Simulation summary

single Ru atom on freestanding pristine monolayer 1H-TaS2 / rev-vdW-DF2 (remark: not checked against measurements) / cross-layer diffusion barrier from the global-minimum site: 2.88 eV
elementary step CHCCHCCHCO* + * → CHCCHCCH* + CO* on Ru(0001) / rev-vdW-DF2 / r‡(C–C), breaking bond: 1.59 angstrom / magnitude of the imaginary frequency at the transition state in the rigid-slab approximation: 110 cm^-1 / Bader charge on the adsorbate in the transition state (net): -1.06 e / E_ZPE(TS) − E_ZPE(IS): -0.05 eV
SiO2 on the (001) surface of Si0.5Ge0.5 constrained in plane to the silicon lattice, O atom (bonded to 2 Si at 1.61 to 1.63 Å with an angle of 167°; 1.6 Å from the defect's centre; 0.4 Å into the amorphous SiO2 from the interface) at a Si dangling bond (backed by one Ge, one O and one Si) (charge 0; spin moment 1 μB; 0.7 Å into the Si0.5Ge0.5 from the interface) in a stack / PBEsol ΔSCF on HSE06 geometries (remark: atoms' shifts narrowly missed their lab check; one small model of the interface; the alloy is an ordered stand-in) / ΔE_init(O 1s) relative to the mean binding energy inside defect-free a-SiO2: 0.09 eV / O 1s final-state shift, referenced to the mean peak position in the interior of the pristine amorphous SiO2: -1.18 eV
a-In–Ga–Zn–O with cation ratio In:Ga:Zn = 1:2:1, O atom (bonded to 1 In and 2 Ga at 1.84 to 2.08 Å), quenched, defect-free, sample ID 3 / r²SCAN (remark: such values missed their lab check; a learned potential made the glass) / nuclear quadrupole coupling constant C_Q of ¹⁷O: 6.64 MHz / quadrupole asymmetry parameter η: 0.12
gaseous WI2 / r2SCAN-D4//PBE0-D3(BJ) / energy of the broken-symmetry triplet relative to the quintet: 61.7 kJ/mol
subsurface interstitial P under the Ni/Si-terminated NiSi(111) surface, axes b < a < c, 1.3 P atoms/nm², most stable site 2.15 to 4.3 Å deep / BEEF-vdW on rescaled rev-vdW-DF2 geometries (remark: the same calculation in rev-vdW-DF2 missed its lab check on pure metals; metastable, as a structure with a displaced host atom lies over 1 eV lower) / phosphorus absorption energy (gas reference: PH3 minus 3/2 H2, negative for exothermic uptake): 3.07 eV / ΔE vs. P(ads): 4.28 eV
the gas-phase reaction Ge(OtBu)4 → Ge(OtBu)3 + OtBu / PBE0-D3(BJ) (remark: not checked against measurements) / enthalpy of bond dissociation at 298 K: 370.8 kJ/mol / molar reaction entropy Δ_rS_m at 298 K and 1 bar: 222 J/(mol K)
a-In–Ga–Zn–O with cation ratio In:Ga:Zn = 4:2:3, O atom (bonded to 2 In and 2 Zn; 3.50 Å from the defect) at an O vacancy (charge +2; the missing O was bonded to 2 In and 1 Zn; nearest metals Zn at 2.0 Å, In at 2.4 Å, In at 2.6 Å, In at 3.1 Å and Zn at 3.1 Å) / HSE06 on r2SCAN geometries (remark: such values missed their lab check; a learned potential made the glass) / nuclear quadrupole coupling constant C_Q of ¹⁷O: 2.35 MHz